First-principles data

Formula  Space group  Case  Method  Remark  Smallest-magnitude principal value of the ²⁹Si hyperfine tensor [MHz]  ²⁹Si principal hyperfine coupling constant (intermediate in magnitude) [MHz]  Largest-magnitude principal value of the ²⁹Si hyperfine tensor [MHz]
diamond cubic Si  Fd-3m  Mn on Si's site, charge 0, spin 3/2, about C3v symmetry, nucleus: Si with 4 Si at 2.33 to 2.36 Å, 3.96 Å from the atom with the most spin, mean of 3 alike  HSE06  may be spin-contaminated; the isotropic part lacks core polarization  -6.41  -6.58  -9.16